Computed values

compound  symmetry  case  functional  binding energy from the valence band top [eV]  binding energy shift [eV]  initial state part of the shift [eV]  screening part of the shift [eV]
zinc-blende gallium(III) phosphide  F-43m  inner-shell 2p electrons of Ga atoms, reference: gallium, in space group 64  r2SCAN  1116.47  0.07  -0.59  0.65